Calculated properties

orthorhombic La3AlS6 [Cmc21] | HSE06 | heat of formation: -2.2 eV atom⁻¹
tetragonal Rb3Ta(O2)4 [I-42m] | r²SCAN | volumetric mass density: 4.67 g/cm3 | signed distance to the hull of all other phases (positive above): 97 meV atom⁻¹ | E_coh: 4.31 eV atom⁻¹
monoclinic Cu2CdGeTe3S [Cm], (130) slab, against: water | r2SCAN+rVV10 | ionisation potential from a semi-local functional: 4.70 eV | semilocal EA: 4.36 eV
orthorhombic ordered Mg0.75Cd0.25O [Pmn21] | HSE06 | volume per atom: 13 Å^3/atom
orthorhombic HfCuGe [Pnma], (013) slab | r²SCAN | WF: 4.2 eV
triclinic Ca7Ag(O2)8 [P1] | r2SCAN0 | computed band-gap energy: 2.3 eV
α-SnSe [Pnma] | r2SCAN+rVV10 | shear elastic modulus: 20 GPa | Young's modulus: 48 GPa; vs experiment: shear modulus = 16 GPa (α), Young's modulus = 39 GPa (α)
BiAsSe3 [Pnma] | optB86b-vdW | volumetric mass density: 6.55 g/cm3 | signed distance to the hull of all other phases (positive above): 38 meV atom⁻¹